Calculated properties

- wurtzite Zn0.67Mg0.33O with uncompensated vacancies on 4.17% of the O sites, stress-free, one quasi-random Zn32Mg16O46 cell: r²SCAN (remark: not checked against measurements) electromechanical coupling factor kt² 11.3 %